Simulation summary

The reaction Ru(EtCp)2 → Ru(EtCp)* + EtCp* (Ru(EtCp)2 = bis(ethylcyclopentadienyl)ruthenium) on aminated (001) facet of monoclinic HfO2 with bridge sites occupied by NH2 at 3.8 groups/nm² and OH at 3.8 groups/nm² (A = 1.06 nm² per cell) was studied in r²SCAN+rVV10 (remark: this method missed its lab check on barriers; a lower path may exist; crowded by its periodic images; the slab has a lower form), where its activation energy from the adsorbed state equals 3.23 eV and its E_TS relative to the separated reactants equals 2.24 eV. Within r²SCAN+rVV10, the reaction [C7H5O2]* + Hf(NMe2)4 → NMe2* + [C7H5O2]Hf(NMe2)3* (Hf(NMe2)4 = tetrakis(dimethylamido)hafnium) at a full inhibitor layer of benzoic acid (bound by PhCOOH → C7H5O2* + ½ H2; 2.0 per nm²) on bare tungsten(110) (A = 1.48 nm² per cell) is found to have a partial charge of the reacting W atom at the transition state from Bader analysis of 0.29 e, a partial charge of the reacting O atom at the transition state from Bader analysis of -1.30 e, a partial charge of the reacting Hf atom at the transition state from Bader analysis of 2.46 e and a partial charge of the reacting N atom at the transition state from Bader analysis of -1.16 e.